First-principles data

compound & symmetry & lab value & theory & remark & bulk modulus [GPa] \\
\hline
CoPtNi2 & I-4m2 & - & PBEsol & - & 242 \\
ScSnZn & Pnma, orthorhombic & - & PBEsol & - & 79 \\
BRh2Zn & Cmcm, orthorhombic & - & PBEsol & - & 230 \\
Si6TiV2 & C222, orthorhombic & - & SevenNet-l3i5 (machine-learned potential) & - & 162 \\
Zn2ZrTiSn2O10 & Cm & - & PBEsol & - & 155 \\
BN & P-6m2, hexagonal & BN (zinc blende, F-43m): bulk modulus 400 GPa (300 K) & r²SCAN+rVV10 & - & 149 \\
Hf2NiSi2 & P4/mbm & - & PBEsol & - & 171 \\
AlCoGaInIr2Ti3 & Pm, monoclinic & - & MACE-MPA-0 (machine-learned potential) & - & 148 \\
ordered Cu2CdSn0.5Si0.5SSe3 & Cm, monoclinic & - & PET-OMAD-S+D3(BJ) (machine-learned potential) & - & 73 \\
Al2AuCaPd & Fmm2, orthorhombic & - & r2SCAN & - & 87 \\
ordered Y3Mg1.5Zn0.5Ga & Cm, monoclinic & - & PBEsol & - & 56 \\
PSr2 & Fd-3m, cubic & - & MACE-MPA-0 (machine-learned potential) & - & 21 \\
In5As2Sb3 & Cm & - & PBEsol & - & 47 \\
Ag2F6GaPd & P-1, triclinic & - & PBEsol & - & 65 \\
Ti4CoNiAl5 & Pm & - & EAM (force field) & doubtful: it relaxed to a cell whose proportions differ from the given one's by over 8% & 63 \\
In3Ga3NP4As & P1 & - & PET-OMAD-S (machine-learned potential) & - & 76 \\
CoGaNbRh & I-4m2, tetragonal & - & SevenNet-0 (machine-learned potential) & doubtful: it relaxed to a cell whose proportions differ from the given one's by over 8% & 181 \\
AuSn3Ta12 & Fm-3, cubic & - & PBEsol & - & 198 \\
CrHf2In & P4/mmm, tetragonal & - & PET-OMat-S (machine-learned potential) & - & 107 \\
FeMn2Ni6Pd2Pt & P1, triclinic & - & PET-OMat-S (machine-learned potential) & - & 172 \\
CoCuPt2 & P4/mmm, tetragonal & - & PET-OMat-S (machine-learned potential) & - & 186 \\
ordered Hg0.25Zn0.75Se & Pmn21, orthorhombic & - & Stillinger-Weber (force field) & - & 62 \\
NiPt3Rh & Cm, monoclinic & - & MACE-MPA-0 (machine-learned potential) & - & 243 \\
spinel N4Sn3 & - & bulk modulus 149 GPa (γ, spinel, equation of state) & PBEsol & - & 176 \\